{"compound": "MoP", "space_group": "P-6m2", "system": "dissolved Ag, rich limits set by the pure elements or spontaneous vacancies, ignoring other compounds", "method": "optB86b-vdW on r2SCAN geometries", "remark": "the same calculation in r2SCAN missed its lab check", "equilibrium activation energy of diffusion by P vacancies, from its most stable site (Mo-rich) [eV]": 3.49, "equilibrium activation energy of diffusion by P vacancies, from its most stable site (P-rich) [eV]": 6.92}